Computed values

[PBE+D3] CdZnSiO4 [No. 24], Si-site In, 1 in 4: largest spin moment on one atom = 0.221 μB
[r2SCAN] EuO [Fm-3m], (110) surface, 8.8 Å film: largest spin moment on one atom = 6.676 μB
[HSEsol] CsCrP2Te7 [C2]: largest spin moment on one atom = 3.281 μB
[PBEsol] Sc3In3AlN7 [Cm], neutral Sc vacancy (site 2 of 3), 28-atom cell: largest spin moment on one atom = 0.328 μB
[HSE03] cesium palladium iodide (Cs2PdI6) [No. 225], neutral missing Cs atom, 36-atom cell: largest spin moment on one atom = 0.041 μB
[PBEsol] CrCl3, sheet: largest spin moment on one atom = 2.836 μB
[PBE] B2 cobalt monosilicide: largest spin moment on one atom = 0.583 μB
[PBE] WSSe, S-site Bi in a sheet, 1 in 12: largest spin moment on one atom = 0.147 μB